Simulation summary

We ran r2SCAN+U+rVV10 on MnReBr6 (P-31m) and found that its volume per atom is 29.3 Å3/atom.
When tetragonal CoNiK2F6 (P4/mmm, tetragonal) is calculated with r2SCAN+U fit to orders, Monte Carlo, the antiferromagnetic ordering temperature T_N by total-energy mapping is 167 K.